{"compound": "(H₃O)CdCl₃", "space_group": "#62", "method": "HSE06 hybrid DFT", "high-frequency dielectric constant": 2.86, "refractive index (RI)": 1.69, "birefringence": 0.077, "reflectivity below the band gap": 0.066, "electronic polarizability [Å³ per formula unit]": 12.1}
{"compound": "Ba₂PCl", "space_group": "#166", "method": "r²SCAN+rVV10 and r²SCAN", "conduction-band Fröhlich electron–phonon coupling constant": 1.95, "polaron binding energy E_pol (electron) [meV]": 56, "polaron-renormalized electron effective mass [m₀]": 0.71, "Fröhlich electron-phonon coupling parameter for holes": 4.35, "stabilisation energy of the hole polaron [meV]": 128, "⟨ħω_LO⟩ [meV]": 28}
{"compound": "MgIn2S4", "space_group": "Fd-3m", "method": "r2SCAN meta-GGA", "rms atomic displacement of magnesium per Cartesian direction at 298 K [Å]": 0.103, "rms atomic displacement of indium per Cartesian direction at 298 K [Å]": 0.103, "rms atomic displacement of sulfur per Cartesian direction at 298 K [Å]": 0.095}
{"compound": "perovskite potassium magnesium fluoride", "method": "r2SCAN meta-GGA", "vibrational free energy at 50 K [meV atom⁻¹]": 49, "vibrational free energy at 100 K [meV atom⁻¹]": 48, "vibrational free energy at 200 K [meV atom⁻¹]": 36, "vibrational free energy at 298 K [meV atom⁻¹]": 16, "vibrational free energy at 600 K [meV atom⁻¹]": -86, "vibrational free energy at 1000 K [meV atom⁻¹]": -279}
{"compound": "Cu₂SnSeS₂", "space_group": "#36", "system": "at 300 K", "method": "r2SCAN meta-GGA", "ω at 50% κph accumulation [cm^-1]": 31, "ω at 90% κph accumulation [cm^-1]": 58}
{"compound": "indium monoxide", "space_group": "#139", "method": "r2SCAN meta-GGA", "highest polar LO phonon frequency [cm^-1]": 523}
{"compound": "InTaO4", "space_group": "C2/m", "system": "electrons", "method": "HSE06+SOC", "maximum S²σ/τ at 300 K [×10¹⁰ W/(m K² s)]": 3.3, "maximum S²σ/τ at 600 K [×10¹⁰ W/(m K² s)]": 8.6, "maximum S²σ/τ at 900 K [×10¹⁰ W/(m K² s)]": 15}
{"compound": "Sc₂O₂BrCl", "space_group": "#25", "method": "r²SCAN+rVV10", "hull distance [meV atom⁻¹]": 11, "cohesive energy Ec [eV per atom]": 6.02, "mass density [g cm⁻³]": 3.41}
{"compound": "YRu₄Sn₆", "space_group": "#121", "method": "r2SCAN meta-GGA", "mean vibrational wavenumber of the Y sublattice [cm^-1]": 93, "mean vibrational wavenumber of the Ru sublattice [cm^-1]": 179, "mean vibrational wavenumber of the Sn sublattice [cm^-1]": 132}
{"compound": "Sr₃Se₂S", "space_group": "#164", "system": "valence-band holes", "method": "r²SCAN+SOC", "S at carrier concentration 1e+18 cm⁻³ and T = 600 K [μV/K]": 602, "S at carrier concentration 1e+19 cm⁻³ and T = 600 K [μV/K]": 406, "S at carrier concentration 1e+20 cm⁻³ and T = 600 K [μV/K]": 218, "S at carrier concentration 1e+21 cm⁻³ and T = 600 K [μV/K]": 76}
{"compound": "Y₅Si₃", "space_group": "#193", "system": "at 300 K", "method": "r2SCAN meta-GGA", "force from third-order IFCs as % of that from second-order IFCs at classical thermal displacements": 15, "100 × τ_4ph⁻¹/τ_total⁻¹ for heat-carrying modes": 8, "off-diagonal contribution to lattice thermal conductivity in percent": 4}
{"compound": "MnTiGeO6", "space_group": "P42nm", "system": "at 600 K", "method": "r²SCAN+U", "median free path of the heat carriers [nm]": 21, "median group speed of heat-conducting phonon modes [km/s]": 4.6, "median heat-carrier lifetime [ps]": 3.4}
{"compound": "AgRhS₂", "space_group": "#166", "system": "n-type carriers", "method": "HSE06+SOC", "S at carrier concentration 1e+18 cm⁻³ and T = 900 K [μV/K]": -660, "S at carrier concentration 1e+19 cm⁻³ and T = 900 K [μV/K]": -462, "S at carrier concentration 1e+20 cm⁻³ and T = 900 K [μV/K]": -269, "S at carrier concentration 1e+21 cm⁻³ and T = 900 K [μV/K]": -114}
{"compound": "ScInO₃", "space_group": "#62", "system": "valence-band holes", "method": "HSE06+SOC", "S at carrier concentration 1e+18 cm⁻³ and T = 600 K [μV/K]": 679, "S at carrier concentration 1e+19 cm⁻³ and T = 600 K [μV/K]": 481, "S at carrier concentration 1e+20 cm⁻³ and T = 600 K [μV/K]": 287, "S at carrier concentration 1e+21 cm⁻³ and T = 600 K [μV/K]": 124}
{"compound": "D03 Fe₃Ge", "method": "GGA-PBEsol", "plasma frequency of the majority-spin carriers [eV]": 3.3, "majority-spin density of states at the Fermi level [per eV per atom]": 0.18, "electron-phonon coupling strength in the majority-spin channel": 0.13, "transport e-ph coupling strength of majority-spin electrons": 0.13, "ħω_p (minority spin) [eV]": 2.6, "minority-spin density of states at the Fermi level [per eV per atom]": 0.45}
{"compound": "Ba₅Sb₃F", "space_group": "#140", "system": "valence-band holes", "method": "r²SCAN+SOC", "remark": "The undoped crystal's own electrons and holes change the coefficient by 10 μV/K or more up to 10¹⁸ per cm³ at 900 K, and the second set's often at heavier doping and lower temperature too. Those values hang on the gap, and on giving electrons and holes the same relaxation time. r2SCAN usually makes a gap too narrow. HSE06 gives these bands a gap of 0.95 eV", "S at carrier concentration 1e+18 cm⁻³ and T = 600 K [μV/K]": 521, "S at carrier concentration 1e+19 cm⁻³ and T = 600 K [μV/K]": 328, "S at carrier concentration 1e+20 cm⁻³ and T = 600 K [μV/K]": 157, "S at carrier concentration 1e+21 cm⁻³ and T = 600 K [μV/K]": 38}